DFT results

SrGeH6 in R-3m | PBEsol+D3 | volume 9.8 Å³/atom
GdRuSi in P4/nmm | PBEsol | density of states within about 0.2 eV of the Fermi level 0.776 states/eV per atom | spin polarisation near the Fermi level -21.09 % | largest spin moment on one atom 6.879 μB
SnPbCdZnK4 in Cm | PET-OMAD-S (machine-learned potential) | volume 35.9 Å³/atom
CoIrGe2 in P4/mmm | PBEsol+SOC | net moment 0.13 μB/atom
HgCd4Se5(100) surface in I-4m2, 8.6 Å thick | mBEEF | electron affinity 4.51 eV
LaAg9Zn3 in P-1, Pb substituting for Ag (10-fold site), 1 in 18 | r2SCAN | substitution energy 0.45 eV
BaPdSn in P213 | PBEsol | density of states within about 0.4 eV of the Fermi level 0.376 states/eV per atom
CaCo5 in P6/mmm, Ta substituting for Ca, 1 in 6 | LDA | density of states within about 0.4 eV of the Fermi level 1.498 states/eV per atom | spin polarisation near the Fermi level -65.25 % | net spin moment of the cell 43.27 μB | largest spin moment on one atom 1.588 μB
Sc4GeTe3 in Cmmm, As substituting for Ge, 1 in 4 | MGGAC | density of states within about 0.4 eV of the Fermi level 0.499 states/eV per atom
LiRbH2Br2Cl2 in C2 | HSE06 | volume 27.0 Å³/atom
Mg2Ga2AlVS6Se2 in Cm | WC | onset of strong absorption (10 per μm) 2.522 eV | reflectance at 589 nm 23.53 % | refractive index at 589 nm 2.882 | extinction coefficient at 589 nm 0.079 | refractive index at 193 nm 2.140 | extinction coefficient at 193 nm 1.754
InBa3Sb2O9 in P-3m1, neutral Sb monovacancy (V_Sb), 45-atom supercell, referenced to the pure elements | MACE-MPA-0 (machine-learned potential) | defect formation energy 4.82 eV
Al4NiPt2Cu in Pmmm | r2SCAN+rVV10 (remark: doubtful: it includes the strain energy of another functional's geometry) | energy of mixing from Pt3NiAl4 and Cu3NiAl4 in the P4/mmm structure -16.55 meV/atom
ErAu4 in I4/m, (110) surface, 4.7 Å film | PBEsol | density of states within about 0.2 eV of the Fermi level 1.583 states/eV per atom | spin polarisation near the Fermi level -82.68 % | largest spin moment on one atom 2.530 μB
Y4Se5Te in C2/m, neutral F interstitial, 30-atom cell | HSE06 (remark: doubtful: a missing or small moment may come from starting with too little spin, or none) | calculated widest gap near the Fermi level 1.268 eV | calculated gap between filled and empty levels 0.000 eV
SnHfS3Se in P-1, Br-for-Se substitution (Br_Se), 1 out of 4 | rVV10 | substitution energy -0.35 eV
Tl2CuAgCl6(100) surface in I4/mmm, 6.9 Å thick | LDA | ionization energy 6.78 eV
SnCo2Zr2 in Cmmm | PBEsol | calculated band gap 0.00 eV
RhMnP(001) surface in Pnma, 10.5 Å thick | PBEsol | work function 4.46 eV
SnHg3Se4 in I-42m, (100) surface, 6.3 Å film | WC | electron affinity 4.05 eV
CuSbSe(100) surface in Pmn21, 3.8 Å thick | r2SCAN | surface energy 0.38 J/m2
GaZn2AgSe4 in Pm | HSE06 | calculated widest gap near the Fermi level 0.546 eV | calculated gap between filled and empty levels 0.546 eV
MoTa5(010) surface in Cmmm, 13.8 Å thick | HSE06 | density of states within about 0.2 eV of the Fermi level 1.004 states/eV per atom
AlZr5C2 in P-6m2, Zn-for-Al substitution (Zn_Al), 1 out of 4 | PBEsol | density of states within about 0.4 eV of the Fermi level 0.639 states/eV per atom